Computed values

According to r2SCAN+rVV10, CuIn2AsSe2 in I-4m2, tetragonal has a crystal density of 5.71 g cm⁻³, an energy above the lowest-energy combination of other phases of 9 meV atom⁻¹ and a cohesion energy of 3.45 eV/atom.
At the r2SCAN+rVV10 level, Cs2AsP2 in Fmmm, orthorhombic shows a net magnetization of 0.00 Bohr magnetons per atom.